## 4H-silicon carbide, substitutional nickel impurity at the silicon site, 4H polytype, charge 0, spin 1, on the hexagonal site of Si, about Cs symmetry, nucleus: Ni with 4 C at 1.95 to 1.97 Å, part of the defect and with the most spin
DD-PBE0 on HSE06 geometries results
remark: transition-metal guests' couplings missed their lab check; much of the isotropic part may be the PAW potential's error; the orbital term is left out, and may be large
⁶¹Ni isotropic hyperfine coupling constant a_iso: 32.2 MHz

## β-gallium(III) oxide [C2/m], substitutional nickel impurity at the gallium site, charge -1, spin 1, on the Ga site with 6 O at a mean 2.00 Å, about Cs symmetry, nucleus: Ni with 6 O at 2.01 to 2.14 Å, part of the defect and with the most spin
r2SCAN on HSE06 geometries results
remark: transition-metal guests' couplings missed their lab check; much of the isotropic part may be the PAW potential's error; the orbital term is left out, and may be large
⁶¹Ni isotropic hyperfine coupling constant a_iso: 63.9 MHz

## monoclinic hafnia, substitutional nickel impurity at the hafnium site, charge +2, spin 1, about C1 symmetry, nucleus: Ni with 6 O at 1.84 to 2.01 Å, part of the defect, 1.94 Å from the atom with the most spin
PBEsol on HSE06 geometries results
remark: transition-metal guests' couplings missed their lab check; a lower, rearranged state exists; much of the isotropic part may be the PAW potential's error; the orbital term is left out, and may be large
⁶¹Ni isotropic hyperfine coupling constant a_iso: 6.42 MHz

## bixbyite indium(III) oxide [Ia-3], substitutional nickel impurity at the indium site, charge 0, spin 1/2, on the In site with 6 O at a mean 2.18 Å, about Ci symmetry, nucleus: Ni with 6 O at 1.96 to 2.18 Å, part of the defect and with the most spin
HSE06 results
remark: transition-metal guests' couplings missed their lab check; much of the isotropic part may be the PAW potential's error; the orbital term is left out, and may be large
⁶¹Ni isotropic hyperfine coupling constant a_iso: 38.6 MHz